DD-r2SCAN run on 4H-SiC (space group P63mc), Ge on Si's site next to interstitial H, on the quasi-cubic site of Si, net spin 1 μB at charge 0 and 0 μB at charge -1 (remark: one charge is never the lowest (negative U); the pair isn't bound at some charges; such values missed their lab check) finished: vertical transition energy for radiative electron capture, initial charge state 0 = 1.45 eV, vertical excitation energy from the defect level to the CBM, initial charge state -1 = 2.81 eV, vertical photoluminescence energy for hole capture at charge -1 = 0.69 eV, vertical photoionisation energy for hole release from charge state 0 = 2.06 eV
DD-PBE0 on HSE06 geometries run on alpha-quartz silicon dioxide (space group P3₂21), silver-on-silicon substitution (AgSi), charge +1, spin 1, about C1 symmetry, nucleus: O with 2 Si at 1.60 to 1.62 Å, 5.35 Å from the atom with the most spin (remark: a lower, rearranged state exists; may be spin-contaminated) finished: a_iso(¹⁷O) = -1.50 MHz, anisotropic ¹⁷O hyperfine coupling constant b (A∥ = a + 2b) = -3.89 MHz, nuclear quadrupole coupling constant of ¹⁷O = -5.39 MHz, integrated spin magnetization in the atom's Voronoi volume = 0.038 electrons
optB88-vdW//rev-vdW-DF2 run on Ta(HI)NI₃ on N-terminated ε-TaN(10-11) (remark: the same calculation in rev-vdW-DF2 missed its lab check; some starts fell apart, so it may be short-lived) finished: formation energy referenced to solid Ta and gas-phase HI, NH₃ and H₂ = -8.13 eV
DFT-HSE06 run on oxygen vacancy near the SiO₂/Si(001) interface, 5.9 Å into the amorphous SiO2 from interface 1, total charge 0, reaction: Si-Si + a free H atom → Si• + H-Si, or a bridge of H (remark: one path at one site in one model; an end point may not be fully relaxed; may include a change elsewhere in the stack; the path dips below its start; not checked against measurements) finished: IS energy w.r.t. neutral site + H atom at infinite separation = 0.06 eV
r2SCAN+rVV10 run on otherwise H-covered Si(111), band of the symmetric Si-H stretch of SiH2 bonded to Cl and Si (one mode per cell) at the reacting site after the step SiH2Cl2(g) → SiH2Cl* + Cl* (at two neighbouring top atoms (bare Si and bare Si)), 1.2 nm² cell (remark: the product may have lower forms) finished: mean length of the bonds involved in the stretch = 1.483 angstrom, Cartesian spring constant between the bonded atoms along the internuclear axis = 16.8 eV/Å²
rev-vdW-DF2 run on the reaction Mo((CH3)3CN)2* → Mo(CH3C(CH2)(CH3)N)((CH3)3CN)* + H* on Si-terminated Mo5Si3(110) finished: C-H bond length in the transition state (breaking bond) = 1.61 angstrom, ν‡ (magnitude of the imaginary frequency, fixed slab) = 738 1/cm, transition-state net Bader charge of the adsorbate = -0.69 e, zero-point energy contribution to the forward activation barrier = -0.13 eV
HSE06//r2SCAN+rVV10 run on (0001)-oriented α-Al₂O₃ with 7.3 HF/nm² adsorbed on a previously adsorbate-free surface, 1.37 nm² supercell (remark: a rebuilt layer, which a real surface needn't reach) finished: shift of the vacuum level from the unmodified surface, relative to the potential deep in the slab = 0.93 eV
r2SCAN molecular dynamics run on hydroxylated monoclinic HfO2(001), with 7.6 bridging OH per nm², then modified (added HCl: 7.6 per nm²), recoil ejection of HCl from the surface, 0 K, 1.06 nm² cell, one trajectory, 0.3624 eV kick of HCl as one unit along the outward surface normal, not covalently bound, Cl outermost finished: maximum attractive force on the departing HCl = 0.21 eV/Å, outward z-displacement of HCl at the point of maximum force = 0.53 angstrom, off-normal angle of the HCl trajectory as it gets clear of the surface = 19 deg, in-plane centre-of-mass kinetic energy of the HCl group as it comes free = 0.01 eV, KE_rot + KE_vib of HCl as it clears the surface = 0.00 eV, total kinetic energy of the slab atoms at the moment the HCl comes clear = 0.02 eV
rev-vdW-DF2 run on MoCl5 adsorbed on Si-terminated tetragonal MoSi2(112) precovered with 3.2 N(CH3)2 per nm², 1.24 nm² cell (remark: this method missed its lab check on clean surfaces; an adsorbed state may be short-lived) finished: change in E_ads with respect to the pristine surface (positive = less strongly bound) = 1.07 eV
PBEsol on HSE06 geometries run on anatase TiO2 (space group I41/amd), N on O's site next to N on O's site, charge -1, spin 1/2, about C1 symmetry, nucleus: O with 3 Ti at 1.92 to 2.00 Å, 2.75 Å from the atom with the most spin (remark: this charge is never the stable one) finished: a_iso(¹⁷O) = -6.96 MHz, anisotropic ¹⁷O hyperfine coupling constant b (A∥ = a + 2b) = -6.79 MHz, nuclear quadrupole coupling constant of ¹⁷O = -0.70 MHz, integrated spin magnetization in the atom's Voronoi volume = 0.043 electrons
harmonic transition-state theory on r2SCAN+rVV10//rev-vdW-DF2 run on the reaction N2O* → NO* + N* on Ir(111) precovered with 1.9 (MeCp) per nm², 1.61 nm² cell (remark: the same calculation in rev-vdW-DF2 missed its lab check on clean surfaces' barriers; the barrier may be too high, as the path starts above the reactants' lowest state) finished: log10 k_fwd (s⁻¹) at 200 °C = 5.3, log10 k_fwd (s⁻¹) at 300 °C = 6.7, log10 k_fwd (s⁻¹) at 400 °C = 7.7, log10 of the reverse rate constant in s⁻¹ at 300 °C, per site at unit coverages = -2.9, log10 of the reactive sticking probability at 300 °C, assuming no blocking by the layer = -0.8
HSE06 ΔSCF on r2SCAN+rVV10 geometries run on Ge(100)-(2×1), with one H on each dimer atom, surface Ge atom (bonded to 3 Ge, and to Sn of the adsorbate; level with the adsorbate-free surface's top heavy atom) beside the adsorbed product of the step Ge-H* + Sn(NMe2)4 → Ge-Sn(NMe2)3* + HNMe2, coverage 0.78 per nm² (remark: its lab check passed, but had no case like this; a 3p hole stands in for the 3d one; the product may have lower forms) finished: Ge 3d5/2 BE (vs. E_vac of the adsorbate-free surface, one-point calibration to experiment) = 33.77 eV, germanium 3d5/2 core-electron binding energy shift (ΔCEBE) from the same level in the substrate = 0.07 eV
r2SCAN+rVV10 run on tetragonal (P42/nmc) Hf0.75Zr0.25O2 with Si on 3.12% of the cation sites, stress-free, one quasi-random Hf23Zr8SiO64 cell (remark: this method missed its lab check; the tetragonal cell is distorted, and is tetragonal only on average; functionals disagree widely; the atoms moved further after the cell was relaxed, which leaves some stress) finished: average clamped static dielectric constant = 39.1, minimum principal static dielectric constant (clamped, constant strain) = 18.7, intermediate principal value of the clamped static dielectric tensor = 43.1, largest principal static relative permittivity ε^S = 55.6
DFT-HSE06 run on H_i in the interfacial region of SiO₂ on Ge(001), amorphous SiO₂ layer, 2.4 Å away from interface 2, bonded to 1 oxygen when the charge is +1 and to 1 hydrogen when it is -1 (remark: one site in one model; its depth differs with its charge) finished: integrated spin density in charge state +1 = 0.00 μB, shortest bond length of the H atom, to O, charge state +1 = 0.975 angstrom, intrinsic atomic orbital charge, H atom, q = +1 = 0.42 e
DFT-r2SCAN run on oxygen vacancy (V_O) in the vicinity of the β-Ga₂O₃(-201)/amorphous SiO₂ interface, 3.0 Å from interface 1 in a-SiO₂, coordinated by 2 Si (remark: one site in one model; one charge is only metastable; not converged with the cell's size; the same calculation in HSE06 missed its lab check) finished: thermodynamic transition level ε(+2/+1) relative to the β-Ga₂O₃ VBM = 3.31 eV
DFT-HSE06 run on wurtzite aluminum nitride, tantalum-on-aluminum substitution (TaAl), q = +1, 1 unpaired spin (remark: from a small supercell, whose images affect the defect strongly; the force constants are rough) finished: Ta–N bond-stretching force constant (2 nearest N neighbours) = 13.5 eV/Å², k_stretch(Ta–N) for the 3rd nearest N = 15.0 eV/Å², k_stretch(Ta–N) for the 4th nearest N = 10.9 eV/Å²